Compound; Space group; System; Functional; Energy of substitution [eV]
SnTi3O8; No. 3; F replacing O (FO) (site 2 of 4), 1 in 32; GGA-PBEsol; -0.22